crystal; space group; functional; result
rhombohedral Hf1 In2 O6 Zn1; R3, No. 146; DFT-PBEsol; "elastic constant C13 106.5 GPa; elastic constant C33 210.3 GPa; elastic constant C44 45.74 GPa; Poisson's ratio (Hill average) 0.350; longitudinal speed of sound in a polycrystal 5.483 km/s; transverse speed of sound in a polycrystal 2.633 km/s"
trigonal Mg2 Pb1 S3; P-3m1, No. 164; DFT-PBEsol; "elastic constant C13 48.64 GPa; elastic constant C33 130.6 GPa; elastic constant C44 49.17 GPa; Poisson's ratio (Hill average) 0.259; longitudinal speed of sound in a polycrystal 5.092 km/s; transverse speed of sound in a polycrystal 2.904 km/s"
trigonal Ga6 In2 S1 Se7; P3m1, No. 156; HSE06+D3(BJ); "elastic constant C13 13.34 GPa; elastic constant C33 46.79 GPa; elastic constant C44 12.10 GPa; Poisson's ratio (Hill average) 0.251"
tetragonal Cu2 Mg1 Ta1; P4/mmm, No. 123; DFT-PBEsol; "elastic constant C13 105.5 GPa; elastic constant C33 138.6 GPa; elastic constant C44 93.73 GPa; Poisson's ratio (Hill average) 0.318; longitudinal speed of sound in a polycrystal 4.448 km/s; transverse speed of sound in a polycrystal 2.296 km/s"
rhombohedral Ag1 Au1 La1 Li1; R3m, No. 160; DFT-PBEsol; "elastic constant C13 52.61 GPa; elastic constant C33 62.90 GPa; elastic constant C44 18.99 GPa; Drude plasma energy (mean over directions) 2.982 eV; Drude plasma energy (in the basal plane) 3.174 eV; Drude plasma energy (along c) 2.556 eV"
rhombohedral I1 S1 Sc1; R-3m, No. 166; optB88-vdW; "elastic constant C13 19.10 GPa; elastic constant C33 38.21 GPa; elastic constant C44 11.08 GPa; Poisson's ratio (Hill average) 0.341"
trigonal C1 Cr1 V1; P3m1, No. 156; DFT-HSE06; "elastic constant C13 141.6 GPa; elastic constant C33 547.0 GPa; elastic constant C44 112.3 GPa; Poisson's ratio (Hill average) 0.254; longitudinal speed of sound in a polycrystal 8.748 km/s; transverse speed of sound in a polycrystal 5.022 km/s"
rhombohedral In1 S1 Sc2; R-3m, No. 166; DFT-PBEsol; "elastic constant C13 61.51 GPa; elastic constant C33 139.7 GPa; elastic constant C44 57.50 GPa; Drude plasma energy (mean over directions) 3.737 eV; Drude plasma energy (in the basal plane) 4.068 eV; Drude plasma energy (along c) 2.966 eV"
rhombohedral Ge1 S4 Sb2; R-3m, No. 166; rVV10; "elastic constant C13 23.25 GPa; elastic constant C33 49.37 GPa; elastic constant C44 23.21 GPa; Poisson's ratio (Hill average) 0.244"
rhombohedral Cd3 Hg1 S3 Se1; R3m, No. 160; DFT (LDA); "elastic constant C13 45.32 GPa; elastic constant C33 96.54 GPa; elastic constant C44 14.78 GPa; Poisson's ratio (Hill average) 0.374; longitudinal speed of sound in a polycrystal 3.817 km/s; transverse speed of sound in a polycrystal 1.714 km/s"
tetragonal S1 Ti1 Y1; P4/nmm, No. 129; DFT-PBEsol; "elastic constant C13 39.04 GPa; elastic constant C33 187.9 GPa; elastic constant C44 47.97 GPa; largest spin moment on one atom 0.356 μB; Poisson's ratio (Hill average) 0.278"
KTaN2; I-42d; DFT-PBEsol; "elastic constant C13 41.05 GPa; elastic constant C33 78.12 GPa; elastic constant C44 27.08 GPa; Poisson's ratio (Hill average) 0.285; longitudinal speed of sound in a polycrystal 4.103 km/s; transverse speed of sound in a polycrystal 2.250 km/s"